Simulation summary

- HT-lithium cobalt oxide: PBE+U highest phonon at Γ with LO-TO splitting 664 cm⁻¹